| Crystal | Space group | Case | Method | Computed largest spacing between adjacent energy levels near the Fermi level [eV] | Computed HOMO-LUMO gap [eV] | net spin magnetisation per cell [μ_B] | Largest local spin magnetic moment μ_spin [μ_B] |
|---|---|---|---|---|---|---|---|
| AuI | P42/ncm, No. 138 | substitutional Te impurity at the I site, under +3% of biaxial strain in the (001) plane, 12.5% Te | HSE03 | 1.480 | 0.000 | 1 | 0.366 |